the gas-phase dissociation GeMe3(OAc) → GeMe2(OAc) + CH3; r2SCAN-D4//ωB97X-D3(BJ) (remark: not checked against measurements); D_0: 3.20 eV
the gas-phase dissociation SiI(OMe)2 → Si(OMe)2 + I; PBE0-D3(BJ)//ωB97X-D3(BJ) (remark: not checked against measurements); D_0: 1.54 eV
the gas-phase dissociation Mo(allyl)(CO)2 → Mo(allyl)(CO) + CO; ωB97M-V//ωB97X-D3(BJ) (remark: not checked against measurements; a ground state's spin is unsure); D_0: 1.65 eV
gas-phase dissociation c-C5HF7 → C5F7 (SMILES FC1=[C]C(F)(F)C(F)(F)C1(F)F) + H, parent molecule: 1,3,3,4,4,5,5-heptafluorocyclopentene; r2SCAN-D4//ωB97X-D3(BJ) (remark: not checked against measurements); D_0: 4.87 eV
reaction Mo(C2H4)(CO)4(g) → Mo(C2H4)(CO)3(g) + CO(g); B2GP-PLYP-D3(BJ)//ωB97X-D3(BJ) (remark: not checked against measurements); D_0: 1.69 eV
dissociation of gaseous CH2FCH2F into two CH2F fragments, parent molecule: 1,2-difluoroethane; r2SCAN-D4//ωB97X-D3(BJ) (remark: not checked against measurements); D_0: 3.58 eV
gas-phase dissociation HfCl2(OtBu) → HfCl2 + OtBu; PBE0-D3(BJ)//ωB97X-D3(BJ) (remark: not checked against measurements); D_0: 5.35 eV
unimolecular decomposition of IrI2(g) to IrI(g) and I(g); ωB97M-V//ωB97X-D3(BJ) (remark: not checked against measurements; includes a large, rough spin-orbit shift); D_0: 2.60 eV
the gas-phase dissociation GeEt4 → GeEt3 + C2H5; ωB97M-V//ωB97X-D3(BJ) (remark: not checked against measurements); D_0: 3.27 eV
the gas-phase dissociation Se(SiMe3)Cl → Se(SiMe3) + Cl; PBE0-D3(BJ)//ωB97X-D3(BJ) (remark: not checked against measurements); D_0: 2.67 eV
unimolecular decomposition of IrS2(g) to IrS(g) and S(g); ωB97M-V//ωB97X-D3(BJ) (remark: not checked against measurements; spin-contaminated); D_0: 3.84 eV
gas-phase dissociation GaH3(thf) → GaH3 + THF, thf: tetrahydrofuran; PBE0-D3(BJ)//ωB97X-D3(BJ) (remark: not checked against measurements); D_0: 0.68 eV
the gas-phase dissociation Zn(OAc) → Zn + OAc; ωB97M-V//ωB97X-D3(BJ) (remark: not checked against measurements); D_0: 2.09 eV
the gas-phase dissociation Ni(OH) → Ni + OH; ωB97M-V//ωB97X-D3(BJ) (remark: not checked against measurements; the double hybrid and the other functionals disagree); D_0: 3.44 eV
gas-phase dissociation SbHMe → SbMe + H; B2GP-PLYP-D3(BJ)//ωB97X-D3(BJ) (remark: not checked against measurements); D_0: 2.53 eV
gas-phase dissociation Ti(NMe2)(OH)2 → Ti(NMe2)(OH) + OH; PBE0-D3(BJ)//ωB97X-D3(BJ) (remark: not checked against measurements); D_0: 5.14 eV
loss of the allyl radical from gaseous Co(C3H5); PBE0-D3(BJ)//ωB97X-D3(BJ) (remark: not checked against measurements); D_0: 1.73 eV
gas-phase dissociation CuMe → Cu + CH3; ωB97M-V//ωB97X-D3(BJ) (remark: not checked against measurements); D_0: 2.45 eV
gas-phase dissociation BEt2Cl → BEtCl + C2H5; ωB97M-V//ωB97X-D3(BJ) (remark: not checked against measurements); D_0: 4.40 eV
the gas-phase dissociation AlH2F → AlHF + H; PBE0-D3(BJ)//ωB97X-D3(BJ) (remark: not checked against measurements); D_0: 3.37 eV
gas-phase dissociation ZrCl3(OiPr) → ZrCl2(OiPr) + Cl; ωB97M-V//ωB97X-D3(BJ) (remark: not checked against measurements); D_0: 5.00 eV
unimolecular decomposition of SnHCl(g) to SnCl(g) and H(g); ωB97M-V//ωB97X-D3(BJ) (remark: not checked against measurements); D_0: 2.51 eV
the gas-phase dissociation GeF4(NHMe2) → GeF3(NHMe2) + F; B2GP-PLYP-D3(BJ)//ωB97X-D3(BJ) (remark: not checked against measurements); D_0: 5.34 eV
unimolecular decomposition of CH2(g) to CH(g) and H(g); ωB97M-V//ωB97X-D3(BJ) (remark: not checked against measurements); D_0: 4.29 eV